Calculated properties

[PBEsol] TiTaC2 (110) surface in P4/mmm, slab thickness = 4.4 Å: surface formation energy = 2.06 J m⁻²
[optB88-vdW] Cu4TiP2As2 in P4/mmm, neutral vacancy on the titanium sublattice, supercell size: 36 atoms: DOS within ~0.4 eV of E_F = 0.393 states/eV per atom